Computed values

Within r2SCAN, V3Ni2Ir (space group C2/m) is found to have a crystallographic density Dx of 10.37 g/cc, a ⟨dNN⟩ of 2.540 Å, a unit-cell edge length a of 8.248 Å, a b of 3.662 Å, a c-axis lattice parameter of 5.194 Å and a β (conventional cell) of 109.2 degrees.
Ti3Co2Ru2Al (space group C2/m) was studied in r2SCAN, where its crystallographic density Dx equals 7.528 g/cc, its ⟨dNN⟩ equals 2.575 Å, its mean bond length at the Ru site for 8-fold coordination equals 2.600 Å and its mean bond length at the Co site for 8-fold coordination equals 2.600 Å.
Within r2SCAN, La2Pd2Pt4Ga (space group C2) is found to have a crystallographic density Dx of 12.94 g/cc, a ⟨dNN⟩ of 2.639 Å, a unit-cell edge length a of 9.845 Å, a b of 5.737 Å, a c-axis lattice parameter of 6.277 Å and a β (conventional cell) of 103.9 degrees.
Within HSE06, ScBiGa4Al2N8 (space group Pm) is found to have a crystallographic density Dx of 5.852 g/cc, a ⟨dNN⟩ of 1.956 Å, a unit-cell edge length a of 5.563 Å, a b of 6.583 Å, a c-axis lattice parameter of 5.735 Å and a β (conventional cell) of 109.2 degrees.
Within r2SCAN, InGaAs2 (space group P4/mmm) is found to have a crystallographic density Dx of 6.578 g/cc, a ⟨dNN⟩ of 2.759 Å, a mean bond length at the In site for 6-fold coordination of 2.763 Å and a mean bond length at the Ga site for 6-fold coordination of 2.763 Å.
Within HSE06, Li2SiF6 (space group P321) is found to have a crystallographic density Dx of 2.900 g/cc, a ⟨dNN⟩ of 1.752 Å, a unit-cell edge length a of 8.226 Å, a c-axis lattice parameter of 4.572 Å and a mean bond length at the Si site for 6-fold coordination of 1.691 Å. Experimentally, it has a density of 2.8 g/cm³ (hexagonal) and a = 8.22, c = 4.56 Å (hexagonal).
Within r2SCAN, RbTlTaSBr5 (space group Imm2) is found to have a crystallographic density Dx of 5.237 g/cc, a ⟨dNN⟩ of 2.747 Å, a mean bond length at the Tl site for 12-fold coordination of 3.702 Å and a mean bond length at the Rb site for 12-fold coordination of 3.701 Å.
BaCa3Sr2Fe2O12 (space group P-4) was studied in PBEsol, where its crystallographic density Dx equals 4.614 g/cc, its ⟨dNN⟩ equals 2.015 Å, its unit-cell edge length a equals 5.607 Å, its c-axis lattice parameter equals 8.430 Å, its mean bond length at the Ba site for 12-fold coordination equals 2.966 Å and its mean bond length at the Ca site for 12-fold coordination equals 2.891 Å.
In8Al4P6Sb5As (space group Cm) was studied in r2SCAN, where its crystallographic density Dx equals 4.726 g/cc, its ⟨dNN⟩ equals 2.539 Å, its unit-cell edge length a equals 42.72 Å, its b equals 4.282 Å, its c-axis lattice parameter equals 7.393 Å and its β (conventional cell) equals 99.87 degrees.
MgBeHg8S4Se6 (space group C2) was studied in r2SCAN, where its crystallographic density Dx equals 7.045 g/cc, its ⟨dNN⟩ equals 2.510 Å, its unit-cell edge length a equals 5.958 Å, its b equals 29.76 Å, its c-axis lattice parameter equals 5.957 Å and its β (conventional cell) equals 90.01 degrees.
LaGdCd6 (space group P-6m2) was studied in PBEsol, where its crystallographic density Dx equals 8.435 g/cc, its ⟨dNN⟩ equals 3.096 Å, its mean bond length at the Gd site for 12-fold coordination equals 3.262 Å and its mean bond length at the La site for 12-fold coordination equals 3.284 Å.
Within r2SCAN, CrZn7Ir (space group Imm2) is found to have a crystallographic density Dx of 9.225 g/cc, a ⟨dNN⟩ of 2.660 Å, a unit-cell edge length a of 3.794 Å, a b of 8.267 Å, a c-axis lattice parameter of 8.058 Å and a mean bond length at the Ir site for 12-fold coordination of 2.688 Å.
Within r2SCAN, Ti6Si2C (space group P-62m) is found to have a crystallographic density Dx of 4.640 g/cc, a ⟨dNN⟩ of 2.468 Å, a unit-cell edge length a of 6.716 Å, a c-axis lattice parameter of 3.256 Å, a mean bond length at the Si site for 9-fold coordination of 2.622 Å and a mean bond length at the C site for 9-fold coordination of 2.410 Å.
CsRbSe6 (space group P1) was studied in HSE06, where its crystallographic density Dx equals 3.919 g/cc, its ⟨dNN⟩ equals 2.656 Å, its unit-cell edge length a equals 4.952 Å, its b equals 10.19 Å, its c-axis lattice parameter equals 11.73 Å and its mean bond length at the Cs site for 11-fold coordination equals 3.903 Å.
Zr6ZnBiSb (space group P-6) was studied in r2SCAN, where its crystallographic density Dx equals 7.787 g/cc, its ⟨dNN⟩ equals 2.871 Å, its unit-cell edge length a equals 7.744 Å, its c-axis lattice parameter equals 3.874 Å, its mean bond length at the Sb site for 9-fold coordination equals 3.012 Å and its mean bond length at the Bi site for 9-fold coordination equals 3.064 Å.
Ti2Co3Ir (space group R-3m) was studied in r2SCAN, where its crystallographic density Dx equals 10.01 g/cc, its ⟨dNN⟩ equals 2.500 Å, its unit-cell edge length a equals 4.690 Å, its c-axis lattice parameter equals 12.14 Å, its mean bond length at the Co site for 6-fold coordination equals 2.375 Å and its mean bond length at the Ir site for 6-fold coordination equals 2.434 Å.